Calculated properties

We ran r2SCAN on Mg<sub>2</sub>Sr<sub>3</sub>Zn [P4/mmm, #123] and found that its imaginary part of the interband dielectric function at 0.5 eV is 66, its imaginary part of the interband dielectric function at 0.75 eV is 28, its imaginary part of the interband dielectric function at 1 eV is 12, its imaginary part of the interband dielectric function at 1.25 eV is 11, its imaginary part of the interband dielectric function at 1.5 eV is 10 and its imaginary part of the interband dielectric function at 2 eV is 12.
When SrCoNiAs2 [I-4m2] is calculated with r2SCAN, the imaginary part of the interband dielectric function at 3 eV is 6.3 and the imaginary part of the interband dielectric function at 5 eV is 8.1.
When ordered Sr<sub>0.5</sub>Ca<sub>0.5</sub>Sn [Pmc2<sub>1</sub>, #26] is calculated with r2SCAN, the imaginary part of the interband dielectric function at 0.5 eV is 6.7, the imaginary part of the interband dielectric function at 0.75 eV is 7.2, the imaginary part of the interband dielectric function at 1 eV is 9.1, the imaginary part of the interband dielectric function at 1.25 eV is 8.4, the imaginary part of the interband dielectric function at 1.5 eV is 7.4 and the imaginary part of the interband dielectric function at 2 eV is 21.
When Ca<sub>2</sub>CuSn<sub>2</sub> [C2/m, #12] is calculated with r2SCAN, the imaginary part of the interband dielectric function at 0.5 eV is 11, the imaginary part of the interband dielectric function at 0.75 eV is 9.2, the imaginary part of the interband dielectric function at 1 eV is 11, the imaginary part of the interband dielectric function at 1.25 eV is 12, the imaginary part of the interband dielectric function at 1.5 eV is 15 and the imaginary part of the interband dielectric function at 2 eV is 22.
We ran r2SCAN on CrV<sub>2</sub>W [Immm, #71] and found that its imaginary part of the interband dielectric function at 0.5 eV is 73, its imaginary part of the interband dielectric function at 0.75 eV is 40, its imaginary part of the interband dielectric function at 1 eV is 32, its imaginary part of the interband dielectric function at 1.25 eV is 30, its imaginary part of the interband dielectric function at 1.5 eV is 29 and its imaginary part of the interband dielectric function at 2 eV is 26.
We ran r2SCAN on Ge<sub>2</sub>LaNi<sub>4</sub> [R-3m, #166] and found that its imaginary part of the interband dielectric function at 3 eV is 9.9 and its imaginary part of the interband dielectric function at 5 eV is 7.0.
We ran r2SCAN on AgCu<sub>3</sub>Pd<sub>2</sub> [P4/mmm, #123] and found that its imaginary part of the interband dielectric function at 3 eV is 9.1 and its imaginary part of the interband dielectric function at 5 eV is 4.9.
We ran r²SCAN+rVV10 on Bi<sub>3</sub>Ca<sub>2</sub>In [C2/c, #15] and found that its imaginary part of the interband dielectric function at 3 eV is 12 and its imaginary part of the interband dielectric function at 5 eV is 5.0.
When Ag<sub>2</sub>BiSn<sub>2</sub> [P4/mbm, #127] is calculated with r2SCAN, the imaginary part of the interband dielectric function at 0.5 eV is 157, the imaginary part of the interband dielectric function at 0.75 eV is 121, the imaginary part of the interband dielectric function at 1 eV is 74, the imaginary part of the interband dielectric function at 1.25 eV is 58, the imaginary part of the interband dielectric function at 1.5 eV is 43 and the imaginary part of the interband dielectric function at 2 eV is 24.
We ran r2SCAN on BaCoRuAs2 [I-4m2] and found that its imaginary part of the interband dielectric function at 0.5 eV is 17, its imaginary part of the interband dielectric function at 0.75 eV is 10, its imaginary part of the interband dielectric function at 1 eV is 18, its imaginary part of the interband dielectric function at 1.25 eV is 24, its imaginary part of the interband dielectric function at 1.5 eV is 21 and its imaginary part of the interband dielectric function at 2 eV is 14.
When CaAuGe2 [Cmcm] is calculated with r2SCAN, the imaginary part of the interband dielectric function at 3 eV is 15 and the imaginary part of the interband dielectric function at 5 eV is 6.9.
When Rh5Zn2GeB2 [P4/mbm] is calculated with r2SCAN, the imaginary part of the interband dielectric function at 3 eV is 13 and the imaginary part of the interband dielectric function at 5 eV is 8.6.